Calculated properties

| Compound | Symmetry | Theory | Mean electron mass [m_e] |
|---|---|---|---|
| monoclinic ZrSnO4 | P2/c | r²SCAN+rVV10 | 0.89 |
| TlSe-type TlInS2 | I4/mcm | r²SCAN+rVV10 | 0.41 |
| monoclinic Ba2LaAg5S6 | C2/m | r2SCAN meta-GGA | 0.72 |
| trigonal CuHS | P-3m1 | r²SCAN+D4 | 0.26 |
| Zn2SeS | P-4m2 | r2SCAN meta-GGA | 0.17 |
| trigonal KLaCd2O4 | P-3m1 | r2SCAN meta-GGA | 0.34 |
| cubic CaTiO3 | Pm-3m | r2SCAN meta-GGA | 0.66 |
| Cu3AsS4 | Pmn21 | r²SCAN+rVV10 | 0.22 |
| cubic LiZnSb | - | r2SCAN meta-GGA | 0.14 |
| monoclinic PbWO4 | Cc | r2SCAN meta-GGA | 2.08 |
| thortveitite-type In2Ge2O7 | C2/m | r2SCAN meta-GGA | 0.28 |
| Sr2FeO3 | Immm | r2SCAN meta-GGA | 0.71 |
| trigonal Ag2ZnTeI2 | P3m1 | r²SCAN+rVV10 | 0.16 |
| hexagonal HgO | - | r2SCAN meta-GGA | 1.21 |
| monoclinic AsTeI | C2/m | r²SCAN+rVV10 | 0.25 |
| ThTeO5 | Immm | r2SCAN meta-GGA | 0.43 |
| trigonal AlGe2Se | P-3m1 | r²SCAN+rVV10 | 0.38 |
| tetragonal Ra2ZnN2 | I4/mmm | r²SCAN+rVV10, without spin-orbit coupling | 0.75 |
| trigonal BiSI | P3m1 | r²SCAN+rVV10 | 1.40 |
| Na3As-type Na3Sb | - | r²SCAN+rVV10 | 0.13 |
| trigonal Ge2TeO6 | P-31m | r2SCAN meta-GGA | 0.80 |
| monoclinic KFeSe2 | C2/m | r2SCAN meta-GGA | 4.86 |
| orthorhombic AgHgGaSe3 | C2221 | r²SCAN+D4 | 0.14 |
| 2H-MoTe2 | - | r2SCAN meta-GGA | 0.53 |
| CaZn2O3 | Pmn21 | r2SCAN meta-GGA | 0.32 |
| orthorhombic SbSBr | Pnma | r²SCAN+rVV10 | 0.48 |
| orthorhombic Na2Ca3AgAs3 | Amm2 | r2SCAN meta-GGA | 0.15 |
| rhombohedral Cd2P2Se6 | R-3 | r²SCAN+rVV10 | 0.22 |
| hexagonal W2Se3S | P-6m2 | r²SCAN+D4 | 0.79 |
| trigonal MgGa3N3 | P3m1 | r2SCAN meta-GGA | 0.19 |
| monoclinic Li10Hf2MoN8 | P21/m | r2SCAN meta-GGA | 1.37 |
| monoclinic RbAg2CuTe2 | C2/m | r²SCAN+rVV10 | 0.18 |